Simulation summary

rev-vdW-DF2 predicts that the decomposition of surface-bound Al(CH3)2Cl2 to surface-bound Al(CH3)Cl2 and CH3 on aluminum-terminated Al3Ta(110) (remark: a lower path, on which other bonds change too, may exist) has a dTS(Al-C), breaking bond of 3.59 Å, a TS imaginary mode frequency with a frozen slab (absolute value) of 38 1/cm, a q_Bader(ads) at the TS of -0.82 e and a ZPVE correction to the forward barrier height of -0.01 eV. rev-vdW-DF2 gives the reaction Al(CH3)3* → Al(CH3)2* + CH3* on Al/Ni-terminated NiAl(110) precovered with 3.2 CH2CHCH2 per nm² (periodic surface cell of 0.94 square nanometres) (remark: the saddle has no imaginary mode on a rigid slab) a dTS(Al-C), breaking bond of 2.87 Å, a q_Bader(ads) at the TS of 0.21 e and a ZPVE correction to the forward barrier height of 0.03 eV. rev-vdW-DF2 predicts that the reaction Al(CH3)2(Cp)* → Al(CH3)(Cp)* + CH3* on Al/Rh-terminated RhAl(110) has a dTS(Al-C), breaking bond of 3.23 Å, a TS imaginary mode frequency with a frozen slab (absolute value) of 89 1/cm, a q_Bader(ads) at the TS of -0.14 e and a ZPVE correction to the forward barrier height of -0.04 eV.